Ba2MgSeO6 (210) surface in Fm-3m, outermost layer half a plane of Ba2O2, subsurface O, from the bulk band edges by r2SCAN → electron affinity 3.29 eV
KMnF4·H2O in C2/c, (10-1) surface, ending in H over HO by r2SCAN+U → outer atoms move out from slab middle (H) -0.04 Å